Computed values

When an O vacancy holding two H in amorphous In-Ga-Zn oxide (In:Ga:Zn = 3:1:2) (site-averaged value) is calculated with DD-PBE0 + transition-state theory with r²SCAN prefactors (remark: a learned potential made the glass; not checked against measurements; in r2SCAN it would probably ionise first at some sites; a larger cell would probably lower r2SCAN's barrier at some sites), the log10 of the lowest-barrier hop's rate per second (charge 0, from two H on metals to one H on metal and a hydroxyl, at 100 °C) is -2.2 and the log10 of the lowest-barrier hop's rate per second (charge 0, from two H on metals to one H on metal and a hydroxyl, at 250 °C) is 2.1.